CdBe3S3Se [P3m1] was studied in DFT-PBEsol (remark: doubtful), where its mean electron effective mass equals 0.37 electron masses.
CuBiS2 [Pnma] (+1.5% uniaxial strain along [100]) was studied in DFT-PBE, where its mean electron effective mass equals 0.44 electron masses.
Cd6S3Se2Te [Cm] ([100] axis strained uniaxially by +1%) was studied in DFT (LDA) (remark: doubtful: the gap is so narrow that the bands may be inverted), where its mean electron effective mass equals 0.06 electron masses.
InBN2 [P3m1] was studied in DFT-PBE, where its mean electron effective mass equals 0.18 electron masses.
Within GFN1-xTB (tight binding), 4H-SiC ((0001)-plane biaxial strain: -2.4%) is found to have a mean electron effective mass of 0.52 electron masses. When unstrained SiC (4H, P63mc) is measured, the electron mass is 0.36 m_e (conductivity).
Mg2CdO3 [Immm] was studied in optB88-vdW, where its mean electron effective mass equals 0.25 electron masses.
Within DFT-PBE, ordered Sc0.8In0.2N [I4/mmm] (remark: doubtful: the gap is so narrow that the bands may be inverted) is found to have a mean electron effective mass of 0.25 electron masses.
Within DFT-PBE, tetragonal LaOCl [P4/nmm] ((100)-plane biaxial strain: +1.5%) is found to have a mean electron effective mass of 0.95 electron masses.
Within DFT-PBE, ordered In0.5Al0.5Sb [P-4m2] ([100] axis strained uniaxially by +0.5%) is found to have a mean electron effective mass of 0.03 electron masses.
Within DFT-PBE, ordered Ba0.5Sr0.5TiO3 [Fm-3m] (uniaxial strain ∥ [110]: +1%, transverse dimensions constant) is found to have a mean electron effective mass of 0.60 electron masses.
GeHfO4 [P21/m] was studied in DFT-PBE, where its mean electron effective mass equals 0.70 electron masses.
Within PBE+D3(BJ), GaAl3O6 [R3] (+3% uniaxial strain along [0001]) is found to have a mean electron effective mass of 0.37 electron masses.